Computed values

Li2MgPt [#225] | PBE | density 6.56 g/cm^3 | ΔE vs. competing phases 64 meV per atom | E_coh 3.03 eV atom⁻¹ | electronic DOS g(EF) 0.33 per eV per atom
Sc2Ni3Sn2 [R3m] | r2SCAN | density 7.14 g/cm^3 | ΔE vs. competing phases -24 meV per atom | E_coh 4.68 eV atom⁻¹ | electronic DOS g(EF) 0.60 per eV per atom
La4Pb [#87] | r2SCAN+rVV10 | density 7.71 g/cm^3 | ΔE vs. competing phases 51 meV per atom | E_coh 4.36 eV atom⁻¹ | electronic DOS g(EF) 1.24 per eV per atom
YO(OH) [P21/m] | r2SCAN+rVV10 | density 4.63 g/cm^3 | ΔE vs. competing phases -26 meV per atom | E_coh 6.01 eV atom⁻¹
ZrHg3 [#221] | PBE | density 13.09 g/cm^3 | E_coh 1.76 eV atom⁻¹ | electronic DOS g(EF) 0.88 per eV per atom
BaAc2Pd2Pt [#63] | r2SCAN+rVV10 | density 9.76 g/cm^3 | ΔE vs. competing phases 0 meV per atom | E_coh 5.02 eV atom⁻¹ | electronic DOS g(EF) 0.53 per eV per atom
Pt2PbBi2Sb [Pm] | r2SCAN+rVV10 | density 12.36 g/cm^3 | ΔE vs. competing phases 14 meV per atom | E_coh 4.18 eV atom⁻¹ | electronic DOS g(EF) 0.28 per eV per atom
CeNiBC [#129] | r2SCAN | density 7.34 g/cm^3 | ΔE vs. competing phases -6 meV per atom | E_coh 6.11 eV atom⁻¹ | electronic DOS g(EF) 0.94 per eV per atom
LaTi3SnBi3 [Fmmm] | r2SCAN | density 8.76 g/cm^3 | ΔE vs. competing phases 5 meV per atom | E_coh 4.07 eV atom⁻¹ | electronic DOS g(EF) 0.60 per eV per atom
Ac3Al3O9H [#1], no spin | r2SCAN | density 8.47 g/cm^3 | E_coh 6.20 eV atom⁻¹ | electronic DOS g(EF) 0.095 per eV per atom
Li6TlSbO6 [#166] | r2SCAN | density 5.40 g/cm^3 | ΔE vs. competing phases 2 meV per atom | E_coh 4.11 eV atom⁻¹
Mg3Rh8Tl4Sn3 [#123] | r2SCAN | density 10.85 g/cm^3 | ΔE vs. competing phases 28 meV per atom | E_coh 4.13 eV atom⁻¹ | electronic DOS g(EF) 0.29 per eV per atom